formula & space group & functional & result \\
\hline
Mg$_{3}$HfIn$_{4}$ & I4/mmm, no. 139 & r2SCAN meta-GGA & real permittivity ε′ at 633 nm -5.9; imaginary part of the relative permittivity at 633 nm 33 \\
Ni$_{14}$GaSn & P4/mmm, no. 123 & r2SCAN meta-GGA & volume 11.2 Å³ per atom \\